CuNb6AsP (space group #174) / HSE06 (remark: doubtful: the cell and its end members may not have kept one structure) / excess enthalpy over a mechanical mixture of P-62m Nb6CuP2 and P-62m Nb6CuAs2: -26.09 meV per atom